* Ti2VC3 (Immm): DFT (PBE) calculated electronic band gap 0.00 eV
* FeRhSi (P-62m): SevenNet-l3i5 (machine-learned potential) bulk elastic modulus 163 GPa
* In2GaAlP4 (P3m1), Ge-for-Al substitution, 1 out of 4: DFT (PBE) lattice parameter a 4.063 angstrom, lattice parameter c 13.28 angstrom, doped-site bond distance d_avg, averaged over the 4 nearest neighbours 2.478 angstrom, change in cell volume per atom 0.583 %
* W3O8 (Cmmm): DFT (PBE) ΔEf -2.06 eV per atom; vs experimental value: W3O8 (phase not stated): formation enthalpy -2270 kJ/mol, or -2.14 eV/atom
* Li3SbTe4 (P-43m), neutral Sb vacancy, 32-atom cell: DFT (PBE) average outward movement of the atoms coordinating the defect site -0.653 angstrom, maximum host-atom displacement 2.435 angstrom
* In3GaSb4 (Cm), (010) surface, 6.9 Å film: DFT (PBE) calculated electronic band gap 0.26 eV
* Ba2CaPbO (P4/mmm): PBE+D3(BJ) volume per atom 30.4 Å³ per atom
* RuAsP (Pmn21): DFT (PBEsol) lattice parameter a 2.912 angstrom, unit-cell edge length b 6.030 angstrom, lattice parameter c 5.265 angstrom